LuNi6Se8 [Fm-3m] by PET-OMat-S (machine-learned potential) => polycrystalline longitudinal sound velocity 4.150 km s⁻¹, isotropic aggregate V$_{S}$ 1.704 km s⁻¹, Debye characteristic temperature from elastic data 198.2 K